First-principles data

Within HSE06 ΔSCF, a C atom (bonded to 3 Si at 1.80 Å; 0.0 Å from the defect's centre; 0.8 Å into the 4H-SiC from the interface at the C face (000-1) of 4H-SiC) at a C dangling bond (backed by three Si) (charge -1; 0.8 Å into the 4H-SiC from the interface at the C face (000-1) of 4H-SiC) in a stack of SiO₂/4H-SiC (polar faces, model 4) (remark: atoms' shifts narrowly missed their lab check; one small model of the interface) is found to have a core-level C 1s binding-energy shift (relative to the mean line inside the 4H-SiC without the defect) of -1.88 eV. A C atom (bonded to 3 H and C; one of 4 alike) of intact adsorbed SiH3(NiPr2) on bare Si(100) slab with p(2×2) dimer buckling (coverage 0.85 per nm²) was studied in PBEsol ΔSCF on r²SCAN+rVV10 geometries (remark: not checked against measurements; at best metastable, as a reacted form is lower), where its core-level C 1s binding-energy shift (relative to C bonded to 3 H and C in gaseous SiH3(NiPr2)) equals -0.39 eV. A C atom (in C16H41HfN4; bonded to 3 H and C; C-C 1.52 Å) of reacted Hf(NEt2)4 (turned into C16H41HfN4 (with H from the slab, on O)) on amorphous SiO2 with 4.1 OH per nm² (coverage 0.34 per nm²) was studied in HSE06 ΔSCF on r²SCAN+rVV10 geometries (remark: not checked against measurements; one small patch, and a learned potential made the glass; the surface is metastable, as it has a lower form; other products may be lower), where its core-level C 1s binding-energy shift (relative to C bonded to 3 H and C in gaseous Hf(NEt2)4) equals -0.79 eV. Within r²SCAN ΔSCF on r²SCAN+rVV10 geometries, a C atom (bonded to 3 H and C; one of 3 alike) of intact adsorbed GaEt3 on amorphous Al₂O₃ bearing 7.2 OH groups per square nanometer (coverage 0.90 per nm²) (remark: not checked against measurements; one small patch, and a learned potential made the glass; the surface is metastable, as it has a lower form) is found to have a core-level C 1s binding-energy shift (relative to C bonded to 3 H and C in gaseous GaEt3) of -1.09 eV, an initial-state part of the C 1s shift (relative to C bonded to 3 H and C in gaseous GaEt3) of -0.18 eV and a final-state (screening) part of the C 1s shift (relative to C bonded to 3 H and C in gaseous GaEt3) of -0.91 eV. A C atom (in C4H11NSi; bonded to 3 H and Si) of reacted SiMe3(NMe2) (split into C4H11NSi (on N and Si), H (on N) and CH3 (on Si)) on bare (0001)-oriented β-Si₃N₄ surface (coverage 0.67 per nm²) was studied in PBEsol ΔSCF on r²SCAN+rVV10 geometries (remark: not checked against measurements; the surface is metastable, as it has a lower form; other products may be lower), where its core-level C 1s binding-energy shift (relative to C bonded to 3 H and Si in gaseous SiMe3(NMe2)) equals 0.62 eV. Within RPBE ΔSCF on r²SCAN+rVV10 geometries, a C atom (bonded to 3 H and C; one of 3 alike) of intact adsorbed GaEt3 on NiAl(110) (clean surface) (coverage 1.08 per nm²) (remark: not checked against measurements; at best metastable, as a reacted form is lower) is found to have a core-level C 1s binding-energy shift (relative to C bonded to 3 H and C in gaseous GaEt3, after adding the adsorbate-free surface's work function) of -1.35 eV. Within PBEsol ΔSCF on r²SCAN+rVV10 geometries, a C atom (in C2H6Al; bonded to 3 H and Al, and to Ru of the surface) of reacted AlMe3 (split into C2H6Al (on O and Ru) and CH3 (on Ru)) on O(2×2)/Ru(0001) surface with hcp-site O at 1/4 ML coverage (coverage 0.99 per nm²) (remark: not checked against measurements; other products may be lower) is found to have a core-level C 1s binding-energy shift (relative to C bonded to 3 H and Al in gaseous AlMe3, after adding the adsorbate-free surface's work function) of -0.81 eV. Within r²SCAN ΔSCF on r²SCAN+rVV10 geometries, a C atom (bonded to 3 H and N; one of 6 alike) of intact adsorbed Al(NMe2)3 on RuAl(110) (clean surface) (coverage 1.00 per nm²) (remark: not checked against measurements) is found to have a core-level C 1s binding-energy shift (relative to C bonded to 3 H and N in gaseous Al(NMe2)3, after adding the adsorbate-free surface's work function) of -0.83 eV, an initial-state part of the C 1s shift (relative to C bonded to 3 H and N in gaseous Al(NMe2)3, after adding the adsorbate-free surface's work function) of 1.35 eV and a final-state (screening) part of the C 1s shift (relative to C bonded to 3 H and N in gaseous Al(NMe2)3, after adding the adsorbate-free surface's work function) of -2.18 eV. A C atom (bonded to 3 H and C) of intact adsorbed BuOH on hydroxylated (1̄11) face of monoclinic-phase HfO₂ bearing 2.3 terminal and 2.3 bridging OH groups per square nanometer (coverage 0.76 per nm²) was studied in PBEsol ΔSCF on r²SCAN+rVV10 geometries (remark: not checked against measurements), where its core-level C 1s binding-energy shift (relative to C bonded to 3 H and C in gaseous BuOH) equals -0.24 eV. Within r²SCAN ΔSCF on r²SCAN+rVV10 geometries, a C atom (bonded to H and 2 C, and to Rh of the surface; one of 5 alike) of intact adsorbed aniline on pristine rhodium (111) substrate (coverage 1.01 per nm²) (remark: not checked against measurements) is found to have a core-level C 1s binding-energy shift (relative to C bonded to H and 2 C in gaseous aniline, 1.39 and 1.39 Å from its heavy neighbours, after adding the adsorbate-free surface's work function) of -0.22 eV, an initial-state part of the C 1s shift (relative to C bonded to H and 2 C in gaseous aniline, 1.39 and 1.39 Å from its heavy neighbours, after adding the adsorbate-free surface's work function) of 2.46 eV and a final-state (screening) part of the C 1s shift (relative to C bonded to H and 2 C in gaseous aniline, 1.39 and 1.39 Å from its heavy neighbours, after adding the adsorbate-free surface's work function) of -2.68 eV. A C atom (in C4H4; bonded to H and 2 C, and to W of the surface) of reacted thiophene (split into C4H4 (on W) and S (on W)) on pristine tungsten (110) substrate (coverage 0.88 per nm²) was studied in r²SCAN ΔSCF on r²SCAN+rVV10 geometries (remark: not checked against measurements; other products may be lower), where its core-level C 1s binding-energy shift (relative to C bonded to H and 2 C in gaseous thiophene, after adding the adsorbate-free surface's work function) equals -1.47 eV, its initial-state part of the C 1s shift (relative to C bonded to H and 2 C in gaseous thiophene, after adding the adsorbate-free surface's work function) equals 1.63 eV and its final-state (screening) part of the C 1s shift (relative to C bonded to H and 2 C in gaseous thiophene, after adding the adsorbate-free surface's work function) equals -3.10 eV. A C atom (bonded to H and 2 O, and to N of the surface) of intact adsorbed HCOOH on bare cubic TaN(100), distorted (coverage 0.65 per nm²) was studied in PBEsol ΔSCF on r²SCAN+rVV10 geometries (remark: not checked against measurements; the thin slab distorts; the surface is metastable, as it has a lower form; the slab is probably too thin, so it may be 0.4 eV off; at best metastable, as a reacted form is lower), where its core-level C 1s binding-energy shift (relative to C bonded to H and 2 O in gaseous HCOOH, after adding the adsorbate-free surface's work function) equals -3.50 eV. A C atom (in C2H6ClSi; bonded to 3 H and Si; one of 2 alike) of reacted SiMe2Cl2 (split into C2H6ClSi (on Cu) and Cl (on Cu)) on bare Cu(111) (coverage 1.14 per nm²) was studied in PBEsol ΔSCF on r²SCAN+rVV10 geometries (remark: not checked against measurements; other products may be lower), where its core-level C 1s binding-energy shift (relative to C bonded to 3 H and Si in gaseous SiMe2Cl2, after adding the adsorbate-free surface's work function) equals -1.95 eV. Within PBEsol ΔSCF on r²SCAN+rVV10 geometries, a C atom (bonded to H, 2 C and Ni; one of 8 alike) of intact adsorbed NiCp2 on clean NiSi(010) (Pnma setting, b the shortest axis) (coverage 0.89 per nm²) (remark: not checked against measurements; the thin slab distorts; the surface is metastable, as it has a lower form; partly dissociated, with a bond stretched by over 18%; the hole is probably overscreened in this small cell; a charge-transfer final state, so the main line may lie higher) is found to have a core-level C 1s binding-energy shift (relative to C bonded to 4 H in gaseous CH4, after adding the adsorbate-free surface's work function) of -1.41 eV. Within RPBE ΔSCF on r²SCAN+rVV10 geometries, a C atom (bonded to O and 2 C) of intact adsorbed acetone on 0.5 ML O(3-fold hollow)/Mo(110)-(2×1) (coverage 0.89 per nm²) (remark: not checked against measurements) is found to have a core-level C 1s binding-energy shift (relative to C bonded to O and 2 C in gaseous acetone, after adding the adsorbate-free surface's work function) of -3.16 eV. Within PBEsol ΔSCF on r²SCAN+rVV10 geometries, a C atom (bonded to O and Mo; one of 5 alike) of intact adsorbed Mo(CO)6 on bare CoSi2(111), ending in a Si-Co-Si trilayer (coverage 0.91 per nm²) (remark: not checked against measurements; at best metastable, as a reacted form is lower) is found to have a core-level C 1s binding-energy shift (relative to C bonded to O and Mo in gaseous hexacarbonylmolybdenum, after adding the adsorbate-free surface's work function) of -2.01 eV. Within r²SCAN ΔSCF on r²SCAN+rVV10 geometries, a C atom (bonded to 3 H and Si; one of 2 alike) of intact adsorbed SiMe2(NMe2)2 on clean m-ZrO₂(1̄11) (coverage 0.75 per nm²) (remark: not checked against measurements) is found to have a core-level C 1s binding-energy shift (relative to C bonded to 3 H and Si in gaseous SiMe2(NMe2)2) of 0.01 eV, an initial-state part of the C 1s shift (relative to C bonded to 3 H and Si in gaseous SiMe2(NMe2)2) of 1.21 eV and a final-state (screening) part of the C 1s shift (relative to C bonded to 3 H and Si in gaseous SiMe2(NMe2)2) of -1.20 eV. Within RPBE ΔSCF on r²SCAN+rVV10 geometries, a C atom (bonded to 2 H, C and Ga; one of 3 alike) of intact adsorbed GaEt3 on Ir(111) surface with a 1/4 ML (2×2) oxygen overlayer in fcc hollow sites (coverage 0.98 per nm²) (remark: not checked against measurements; at best metastable, as a reacted form is lower) is found to have a core-level C 1s binding-energy shift (relative to C bonded to 2 H, C and Ga in gaseous GaEt3, after adding the adsorbate-free surface's work function) of -1.09 eV. Within PBEsol ΔSCF on r²SCAN geometries, the point defect Se(C) in C (Fd3̄m, No. 227) (charge 0, atom: C with 3 C at 1.47 to 1.55 Å and 1 Se at 1.83 Å, 1.8 Å from the defect) (remark: such values missed their lab check) is found to have a core-level C 1s binding-energy shift (relative to the perfect crystal) of -1.55 eV. Within HSE06 ΔSCF on r²SCAN+rVV10 geometries, a C atom (in CH3; bonded to 3 H, and to In of the surface) of reacted ZnMe2 (split into CH3Zn (on O) and CH3 (on In)) on bare non-crystalline InGaZnO₄ (coverage 0.86 per nm²) (remark: not checked against measurements; one small patch, and a learned potential made the glass; other products may be lower) is found to have a core-level C 1s binding-energy shift (relative to C bonded to 3 H and Zn in gaseous ZnMe2) of 0.14 eV.